{"formula": "InGaZnO4 in the amorphous state", "case": "O atom (bonded to 2 In and 1 Ga; 2.49 Å from the defect) at interstitial H (charge -1; as H on metal; nearest metals Zn at 1.7 Å, Zn at 1.7 Å, Ga at 2.2 Å, In at 2.8 Å and In at 3.0 Å)", "xc": "r2SCAN", "remark": "not checked against measurements; a learned potential made the glass; usually not the lowest form at this charge; without the cell's charged background, about 0.2 eV higher per unit of positive charge; with the core hole its sign may differ", "initial-state O 1s binding-energy shift (relative to its element's mean in the defect-free film) [eV]": -0.79, "initial-state O 1s binding-energy shift (relative to the same atom without the defect) [eV]": -0.23}